According to HSE06, a N dopant on an O site neighboring a Sr dopant on a Zr site in monoclinic ZrO₂ (P2₁/c) has a binding energy Eb (EF = Ev + Eg/2, energy cost of separating the pair) of -0.67 eV and a binding energy Eb (n-type limit, EF = Ec, energy cost of separating the pair) of -0.67 eV.
At the HSE06 level, a Ca dopant on a La site neighboring a N dopant on an O site in rhombohedral LaAlO₃ shows a binding energy Eb (EF = Ev + Eg/2, energy cost of separating the pair) of -0.21 eV and a binding energy Eb (n-type limit, EF = Ec, energy cost of separating the pair) of -0.21 eV.
According to PBE0, a Zr dopant on a Ga site neighboring a vacant O site in monoclinic Ga₂O₃ has a binding energy Eb (Zr(Ga)¹⁺ + Va(O)⁰ ⇌ (Zr(Ga)-Va(O))¹⁺, energy cost of separating the pair) of -0.51 eV.
According to HSE06, Cl on O's site next to La on Al's site in α-Al2O3 (R-3c) (remark: Cl_O–La_Al(-1) is lower with its parts further apart; the host may rearrange around Cl_O–La_Al(-1); the host may rearrange around Cl_O(-1)) has a binding energy Eb (n-type limit, EF = Ec, energy cost of separating the pair) of 0.50 eV.
According to PBE0, an Al dopant on a Si site neighboring a C dopant on an O site in alpha-quartz SiO₂ has a binding energy Eb (Al(Si)¹⁻ + C(O)²⁺ ⇌ (Al(Si)-C(O))¹⁺, energy cost of separating the pair) of 2.97 eV.
At the HSE06 level, Nb on Mo's site next to interstitial H in 2H-MoS2 (P63/mmc) shows a binding energy Eb (p-type limit, EF = Ev, energy cost of separating the pair) of 0.51 eV, a binding energy Eb (EF = Ev + Eg/2, energy cost of separating the pair) of 0.51 eV and a binding energy Eb (n-type limit, EF = Ec, energy cost of separating the pair) of -0.10 eV.
According to PBE0, a Nb dopant on a Hf site neighboring an O self-interstitial in m-HfO₂ has a binding energy Eb (Nb(Hf)¹⁺ + Oᵢ²⁻ ⇌ (Nb(Hf)-Oᵢ)¹⁻, energy cost of separating the pair) of 0.67 eV and a binding energy Eb (Nb(Hf)⁰ + Oᵢ²⁻ ⇌ (Nb(Hf)-Oᵢ)²⁻, energy cost of separating the pair) of 0.19 eV.
According to HSE06, the F interstitial neighboring the H interstitial in c-Si has a binding energy Eb (Fᵢ¹⁺ + Hᵢ¹⁻ ⇌ (Fᵢ-Hᵢ)⁰, energy cost of separating the pair) of 1.81 eV.